Calculated properties

[r2SCAN meta-GGA] sodium niobium oxide (phase Q), neutral oxygen monovacancy (site 1 of 4), 40-atom cell, from the pure elements (remark: doubtful: a label or description may not fit the structure that was computed): defect formation enthalpy ΔHf = 5.8 eV
[GGA-PBEsol] Heusler NbCo2Al (space group Fm-3m), neutral Al vacancy, 32-atom cell, from the pure elements: defect formation enthalpy ΔHf = 3.6 eV
[SevenNet-l3i5 (machine-learned potential)] ScHfPt (space group No. 62), neutral platinum monovacancy, 24-atom cell, from the pure elements: defect formation enthalpy ΔHf = 3.8 eV
[r²SCAN+D4] La3Ag5Zn6 (space group No. 12), neutral silver-on-lanthanum antisite (17-fold site), 28-atom cell, from the pure elements: defect formation enthalpy ΔHf = 2.2 eV